DFT results

* chalcopyrite BeSiP2, temperature: 300: Boltzmann equation in r2SCAN directionally averaged lattice contribution to the thermal conductivity at 300 K (DFT, r2SCAN) 126.2 W/m·K, lattice contribution to the thermal conductivity along the least conducting axis at 300 K, calculated by solving the BTE with the r²SCAN functional 123.55 W/m·K, ratio of maximum to minimum directional lattice thermal conductivity at 300 K from the Boltzmann transport equation with the r2SCAN functional 1.06, average phonon broadening relative to mode frequency at 300 K from the BTE with the r2SCAN functional 0.24 %, off-diagonal share of the lattice thermal conductivity at 300 K from r2SCAN Boltzmann transport 0.39 %
* InGa2N3 (Cmc21), temperature: 300: Boltzmann equation in r2SCAN directionally averaged lattice contribution to the thermal conductivity at 300 K (DFT, r2SCAN) 66.1 W/m·K, lattice contribution to the thermal conductivity along the least conducting axis at 300 K, calculated by solving the BTE with the r²SCAN functional 62.04 W/m·K, ratio of maximum to minimum directional lattice thermal conductivity at 300 K from the Boltzmann transport equation with the r2SCAN functional 1.11, average phonon broadening relative to mode frequency at 300 K from the BTE with the r2SCAN functional 0.30 %, off-diagonal share of the lattice thermal conductivity at 300 K from r2SCAN Boltzmann transport 0.00 %
* Be2B2O5 (Cm), temperature: 300: Boltzmann equation in r2SCAN directionally averaged lattice contribution to the thermal conductivity at 300 K (DFT, r2SCAN) 106.0 W/m·K, lattice contribution to the thermal conductivity along the least conducting axis at 300 K, calculated by solving the BTE with the r²SCAN functional 61.19 W/m·K, ratio of maximum to minimum directional lattice thermal conductivity at 300 K from the Boltzmann transport equation with the r2SCAN functional 2.91, average phonon broadening relative to mode frequency at 300 K from the BTE with the r2SCAN functional 0.30 %, off-diagonal share of the lattice thermal conductivity at 300 K from r2SCAN Boltzmann transport 0.00 %
* BeAl2SiP4 (I-4), temperature: 300: Boltzmann equation in r2SCAN directionally averaged lattice contribution to the thermal conductivity at 300 K (DFT, r2SCAN) 83.3 W/m·K, lattice contribution to the thermal conductivity along the least conducting axis at 300 K, calculated by solving the BTE with the r²SCAN functional 76.53 W/m·K, ratio of maximum to minimum directional lattice thermal conductivity at 300 K from the Boltzmann transport equation with the r2SCAN functional 1.13, average phonon broadening relative to mode frequency at 300 K from the BTE with the r2SCAN functional 0.27 %, off-diagonal share of the lattice thermal conductivity at 300 K from r2SCAN Boltzmann transport 0.09 %
* Fe2RuTe6 (P-31m), temperature: 300: Boltzmann equation in r2SCAN directionally averaged lattice contribution to the thermal conductivity at 300 K (DFT, r2SCAN) 10.6 W/m·K, lattice contribution to the thermal conductivity along the least conducting axis at 300 K, calculated by solving the BTE with the r²SCAN functional 10.04 W/m·K, ratio of maximum to minimum directional lattice thermal conductivity at 300 K from the Boltzmann transport equation with the r2SCAN functional 1.18, average phonon broadening relative to mode frequency at 300 K from the BTE with the r2SCAN functional 0.39 %, off-diagonal share of the lattice thermal conductivity at 300 K from r2SCAN Boltzmann transport 1.18 %
* AuInO2 (R-3m), temperature: 300: Boltzmann equation in r2SCAN directionally averaged lattice contribution to the thermal conductivity at 300 K (DFT, r2SCAN) 25.4 W/m·K, lattice contribution to the thermal conductivity along the least conducting axis at 300 K, calculated by solving the BTE with the r²SCAN functional 20.47 W/m·K, ratio of maximum to minimum directional lattice thermal conductivity at 300 K from the Boltzmann transport equation with the r2SCAN functional 1.73, average phonon broadening relative to mode frequency at 300 K from the BTE with the r2SCAN functional 1.11 %, off-diagonal share of the lattice thermal conductivity at 300 K from r2SCAN Boltzmann transport 0.34 %
* Be5NiTe6 (P42/mmc), temperature: 300: Boltzmann equation in r2SCAN directionally averaged lattice contribution to the thermal conductivity at 300 K (DFT, r2SCAN) 24.2 W/m·K, lattice contribution to the thermal conductivity along the least conducting axis at 300 K, calculated by solving the BTE with the r²SCAN functional 8.09 W/m·K, ratio of maximum to minimum directional lattice thermal conductivity at 300 K from the Boltzmann transport equation with the r2SCAN functional 3.99, average phonon broadening relative to mode frequency at 300 K from the BTE with the r2SCAN functional 0.29 %, off-diagonal share of the lattice thermal conductivity at 300 K from r2SCAN Boltzmann transport 0.78 %
* Be4Sb2SiTe3 (I-4m2), temperature: 300: Boltzmann equation in r2SCAN directionally averaged lattice contribution to the thermal conductivity at 300 K (DFT, r2SCAN) 51.8 W/m·K, lattice contribution to the thermal conductivity along the least conducting axis at 300 K, calculated by solving the BTE with the r²SCAN functional 33.85 W/m·K, ratio of maximum to minimum directional lattice thermal conductivity at 300 K from the Boltzmann transport equation with the r2SCAN functional 1.79, average phonon broadening relative to mode frequency at 300 K from the BTE with the r2SCAN functional 0.24 %, off-diagonal share of the lattice thermal conductivity at 300 K from r2SCAN Boltzmann transport 0.17 %
* CsAsTeO6 (P312), temperature: 300: Boltzmann equation in r2SCAN directionally averaged lattice contribution to the thermal conductivity at 300 K (DFT, r2SCAN) 6.22 W/m·K, lattice contribution to the thermal conductivity along the least conducting axis at 300 K, calculated by solving the BTE with the r²SCAN functional 1.21 W/m·K, ratio of maximum to minimum directional lattice thermal conductivity at 300 K from the Boltzmann transport equation with the r2SCAN functional 7.21, average phonon broadening relative to mode frequency at 300 K from the BTE with the r2SCAN functional 1.10 %, off-diagonal share of the lattice thermal conductivity at 300 K from r2SCAN Boltzmann transport 2.04 %
* Zn2SiS2 (R3m), temperature: 300: Boltzmann equation in r2SCAN directionally averaged lattice contribution to the thermal conductivity at 300 K (DFT, r2SCAN) 21.4 W/m·K, lattice contribution to the thermal conductivity along the least conducting axis at 300 K, calculated by solving the BTE with the r²SCAN functional 18.35 W/m·K, ratio of maximum to minimum directional lattice thermal conductivity at 300 K from the Boltzmann transport equation with the r2SCAN functional 1.25, average phonon broadening relative to mode frequency at 300 K from the BTE with the r2SCAN functional 1.50 %, off-diagonal share of the lattice thermal conductivity at 300 K from r2SCAN Boltzmann transport 1.07 %
* GaGe8As (R3m), temperature: 300: Boltzmann equation in r2SCAN directionally averaged lattice contribution to the thermal conductivity at 300 K (DFT, r2SCAN) 42.4 W/m·K, lattice contribution to the thermal conductivity along the least conducting axis at 300 K, calculated by solving the BTE with the r²SCAN functional 37.80 W/m·K, ratio of maximum to minimum directional lattice thermal conductivity at 300 K from the Boltzmann transport equation with the r2SCAN functional 1.18, average phonon broadening relative to mode frequency at 300 K from the BTE with the r2SCAN functional 0.44 %, off-diagonal share of the lattice thermal conductivity at 300 K from r2SCAN Boltzmann transport 0.53 %
* AlBO3 (C2/m), temperature: 300: Boltzmann equation in r2SCAN directionally averaged lattice contribution to the thermal conductivity at 300 K (DFT, r2SCAN) 45.3 W/m·K, lattice contribution to the thermal conductivity along the least conducting axis at 300 K, calculated by solving the BTE with the r²SCAN functional 23.74 W/m·K, ratio of maximum to minimum directional lattice thermal conductivity at 300 K from the Boltzmann transport equation with the r2SCAN functional 2.40, average phonon broadening relative to mode frequency at 300 K from the BTE with the r2SCAN functional 0.75 %, off-diagonal share of the lattice thermal conductivity at 300 K from r2SCAN Boltzmann transport 1.10 %
* Tl2Pb2O3 (C2/c), temperature: 300: Boltzmann equation in r2SCAN directionally averaged lattice contribution to the thermal conductivity at 300 K (DFT, r2SCAN) 0.85 W/m·K, lattice contribution to the thermal conductivity along the least conducting axis at 300 K, calculated by solving the BTE with the r²SCAN functional 0.56 W/m·K, ratio of maximum to minimum directional lattice thermal conductivity at 300 K from the Boltzmann transport equation with the r2SCAN functional 2.34, average phonon broadening relative to mode frequency at 300 K from the BTE with the r2SCAN functional 6.32 %, off-diagonal share of the lattice thermal conductivity at 300 K from r2SCAN Boltzmann transport 27.78 %
* CsAsO3 (P-421c), temperature: 300: Boltzmann equation in r2SCAN directionally averaged lattice contribution to the thermal conductivity at 300 K (DFT, r2SCAN) 0.48 W/m·K, lattice contribution to the thermal conductivity along the least conducting axis at 300 K, calculated by solving the BTE with the r²SCAN functional 0.42 W/m·K, ratio of maximum to minimum directional lattice thermal conductivity at 300 K from the Boltzmann transport equation with the r2SCAN functional 1.21, average phonon broadening relative to mode frequency at 300 K from the BTE with the r2SCAN functional 7.40 %, off-diagonal share of the lattice thermal conductivity at 300 K from r2SCAN Boltzmann transport 47.00 %
* Yb2OsH6 (Fm-3m), temperature: 300: Boltzmann equation in r2SCAN directionally averaged lattice contribution to the thermal conductivity at 300 K (DFT, r2SCAN) 8.97 W/m·K, lattice contribution to the thermal conductivity along the least conducting axis at 300 K, calculated by solving the BTE with the r²SCAN functional 8.97 W/m·K, ratio of maximum to minimum directional lattice thermal conductivity at 300 K from the Boltzmann transport equation with the r2SCAN functional 1.00, mean phonon Γ/ω (r2SCAN, 300 K) 3.9 %, off-diagonal share of the lattice thermal conductivity at 300 K from r2SCAN Boltzmann transport 2.00 %
* cubic MgO2, temperature: 300: Boltzmann equation in r2SCAN directionally averaged lattice contribution to the thermal conductivity at 300 K (DFT, r2SCAN) 39.5 W/m·K, lattice contribution to the thermal conductivity along the least conducting axis at 300 K, calculated by solving the BTE with the r²SCAN functional 39.49 W/m·K, ratio of maximum to minimum directional lattice thermal conductivity at 300 K from the Boltzmann transport equation with the r2SCAN functional 1.00, average phonon broadening relative to mode frequency at 300 K from the BTE with the r2SCAN functional 0.80 %, off-diagonal share of the lattice thermal conductivity at 300 K from r2SCAN Boltzmann transport 2.00 %